crystal & space group & theory & worst-axis ρ0λ [×10⁻¹⁶ Ω m²] \\
\hline
Pd2Pt2Zn & Immm & DFT-r2SCAN & 25.4 \\